Au$_{2}$AgAl (P4/mmm) by PET-OMat-S (machine-learned potential) => V/N 17.1 Å3/atom
MgCdZn$_{2}$S$_{4}$ (P3m1), In$_{\mathrm{Cd}}$ defect, site fraction 1/4 by AM05 (remark: doubtful: it includes the strain energy of another functional's geometry) => substitution energy 1.17 eV
CaSc$_{2}$In$_{3}$ (P4/mmm) by PET-OMAD-S (machine-learned potential) => single-crystal elastic constant C44 46.93 GPa, Voigt-Reuss-Hill Poisson ratio ν$_{VRH}$ 0.344
Y$_{4}$ScS$_{4}$ (I4/m) by r²SCAN => V/N 22.1 Å3/atom
Cs$_{2}$SnCl$_{2}$I$_{2}$ (I4/mmm) by r²SCAN => a-axis lattice constant 5.610 angstrom, c 19.11 angstrom; vs experiment: a = 5.59, b = 5.59, c = 18.898 Å (single crystal, 293 K, single-crystal X-ray diffraction)
FeCo4Al3 (P4/mmm), (110) surface, 10.0 Å film by r²SCAN (remark: doubtful) => specific surface energy 2.40 J m⁻²
orthorhombic BaCu$_{2}$Se$_{2}$ by AM05 (remark: doubtful: it includes the strain energy of another functional's geometry) => E$_{f}$ -0.89 eV atom⁻¹
Zr$_{2}$Ru$_{3}$PdSi$_{3}$ (Amm2), (110) surface plane, d$_{slab}$ = 3.5 Å by WC => work function Φ 4.04 eV
fluorite-type PtAl2 (Fm-3m) by r2SCAN+rVV10 => average DOS within approximately ±0.4 eV of the Fermi level 0.375 states/eV per atom
AlAsO4 (P21) by HSE => theoretical E$_{gap}$ 6.28 eV
CaPtAs (P-6m2), (11-20) surface plane, d$_{slab}$ = 8.4 Å by MVS => average DOS within approximately ±0.2 eV of the Fermi level 0.633 states/eV per atom
SrTi$_{2}$O$_{5}$ (C2), V$_{\mathrm{Ti}}^{×}$ defect (site 1 of 3), supercell size: 48 atoms by r²SCAN => M$_{tot}$ per cell 2 μ_B, largest single-site spin moment (m$_{max}$) 0.664 μ_B
Zn$_{2}$HfGeO$_{6}$ (R3) by rMS-RPBEl => V/N 11.0 Å3/atom
MgLaCu$_{2}$Si$_{2}$ (C2/m) by DFT-LDA => average DOS within approximately ±0.4 eV of the Fermi level 0.364 states/eV per atom
Mo$_{5}$Pt$_{4}$ (I4/mmm), (110) surface plane, d$_{slab}$ = 17.7 Å by optPBE-vdW (remark: doubtful: it includes the strain energy of another functional's geometry) => specific surface energy 2.19 J m⁻²
MgHgS$_{2}$, (010)-oriented slab, ca. 9 Å thick, in the ordered crystal's own setting by DFT-LDA => ionization potential 5.92 eV
YCuSb$_{2}$ (P4/nmm), (100) surface plane, d$_{slab}$ = 10.6 Å by r2SCAN+rVV10 => average DOS within approximately ±0.2 eV of the Fermi level 0.350 states/eV per atom
Sc3NO3 (P21/m), F substituting for O (site 3 of 3), 1 in 12 by HSE => theoretical max. energy gap near E$_{F}$ 2.308 eV, theoretical ε(lowest unoccupied) − ε(highest occupied) 0.000 eV
La2AgGa2 (P4/mbm) by MS-B86bl => average DOS within approximately ±0.2 eV of the Fermi level 0.910 states/eV per atom
HfZr$_{3}$P$_{4}$ (Pm-3m), As$_{\mathrm{P}}$ defect (next to 2 Hf and 4 Zr), site fraction 1/16 by GGA-PBEsol => average DOS within approximately ±0.4 eV of the Fermi level 0.441 states/eV per atom
Cs$_{2}$PbF$_{6}$ (P-3m1), (11-20) surface plane, d$_{slab}$ = 12.8 Å by GGA-PBEsol => electron affinity (EA) 4.71 eV
La$_{2}$CuZn$_{4}$Ga$_{3}$ (C222), Ag$_{\mathrm{Zn}}$ defect (site 3 of 3), site fraction 1/12 by HSE => average DOS within approximately ±0.4 eV of the Fermi level 0.359 states/eV per atom
Cd$_{3}$Zn$_{2}$Te$_{5}$ (I-4m2), (100) surface plane, d$_{slab}$ = 8.9 Å by r²SCAN => specific surface energy 0.27 J m⁻²
CaBi2O6 (P-31m) by r²SCAN => V/N 14.7 Å3/atom
SrAgBi (Pnma), (001) surface plane, d$_{slab}$ = 12.7 Å by r²SCAN (remark: doubtful: it includes the strain energy of another functional's geometry) => specific surface energy 0.76 J m⁻²
CsRbTlSb (Imm2), (100) surface plane, d$_{slab}$ = 9.2 Å by HSE => theoretical E$_{gap}$ 0.83 eV
RuPt$_{14}$Pd (P4/mmm), V$_{\mathrm{Pt}}^{×}$ defect (site 2 of 5), 32-atom simulation cell, with respect to the elemental phases by PET-OMat-S (machine-learned potential) => formation enthalpy 0.94 eV
SnGeSi$_{4}$N$_{8}$ (I-4), Ge$_{\mathrm{Si}}^{×}$ defect, supercell size: 28 atoms by r²SCAN => theoretical max. energy gap near E$_{F}$ 3.109 eV, theoretical ε(lowest unoccupied) − ε(highest occupied) 3.109 eV
CaPt2AuO6 (C2/m), B substituting for O (3-fold site), 1 in 18 by HSE => average DOS within approximately ±0.4 eV of the Fermi level 0.133 states/eV per atom
MgPd5Ga (P4/mmm) by r2SCAN+D3(BJ) => average DOS within approximately ±0.4 eV of the Fermi level 0.608 states/eV per atom
Ti2Sn3SSe9 (P1) by HSE12s => average DOS within approximately ±0.4 eV of the Fermi level 0.199 states/eV per atom
PtTa$_{2}$Se$_{6}$, Sn$_{\mathrm{Ta}}$ defect in a sheet, site fraction 1/6 by GGA-PBEsol => average DOS within approximately ±0.4 eV of the Fermi level 0.268 states/eV per atom